Computed values

zinc-blende InSb in F-43m | r2SCAN | localized surface plasmon resonance quality factor −ε1/ε2 at 250 nm 0.22 | reflectance at 250 nm 48 % | visible light transmission (VLT) at 10 nm film thickness 31 % | polarization-dependent reflectance difference (250 nm) 0 points
orthorhombic SrZnAsP in Imm2 | HSE06 | atomic volume 22.1 Å^3/atom
cubic LiOH in P2₁3 | r2SCAN+rVV10 | magnetization M 0.00 μ_B/atom
KPd2S3 in R-3m | r2SCAN | formation energy per atom -0.72 eV per atom
GaSnSbO6 in Cm | HSE06 | magnetization M 0.00 μ_B/atom
monoclinic K₂Na(BF₄)₃ in C2 | r2SCAN+rVV10 | static dielectric constant κ 4.1
tetragonal Hg-Cd compound HgCd in P4/mmm | PBEsol | logarithmic average phonon frequency ω_log 3.8 meV | London penetration depth λL in the clean limit 31 nm | coherence length ξ of the defect-free superconductor 420 nm | superconducting gap variation over the Fermi surface 51 % | λ × mean-squared phonon energy 31 meV²
monoclinic MgCd(SCN)₄ in Pc | DD-r2SCANH with spin-orbit coupling | DD-r2SCANH minimum direct gap minus fundamental gap 0.02 eV
Ba2TlN in Cmcm | r2SCAN+rVV10 | magnetization M 0.00 μ_B/atom
trigonal Li₂PbSe₂ (lithium lead selenide) in P3̄m1 | HSE06 | calculated VBM–CBM gap 2.16 eV
LiAlF4 in C2/c | r2SCAN | formation energy per atom -3.57 eV per atom
rock-salt ZrS in Fm-3m, no spin | r2SCAN | volumetric mass density 5.74 g/cm^3 | density of states at the Fermi level 0.663 per eV per atom